First-principles data

Q: What does r2SCAN+rVV10 give for rhombohedral Cs₂NaNi₃RhTe₆ (No. 166)?
A: The V/N is 28.6 Å3/atom.

Task: estimate the r2SCAN+rVV10 result for cubic MgPt (No. 221) (ISPIN = 1).
Answer: V/N 15.2 Å3/atom

Task: estimate the r2SCAN+rVV10 result for trigonal Li₂Ca₅Si₄S₈ (No. 164).
Answer: V/N 21.3 Å3/atom

Q: What does r2SCAN meta-GGA give for orthorhombic KInBi₃P (No. 62)?
A: The V/N is 34.1 Å3/atom.

Task: estimate the PBE0 result for triclinic Zn₂Ti₃O₈ (No. 2).
Answer: V/N 10.6 Å3/atom

Q: What does r2SCAN meta-GGA give for trigonal K₄PtHf₄O₁₂ (No. 164)?
A: The V/N is 13.8 Å3/atom.

Q: What does HSE06 hybrid DFT give for orthorhombic CsSn₃BiSb₂ (No. 62)?
A: The V/N is 39.4 Å3/atom.

Q: What does r2SCAN meta-GGA give for orthorhombic HgAl₂Sb₂Te (No. 44)?
A: The V/N is 31.1 Å3/atom.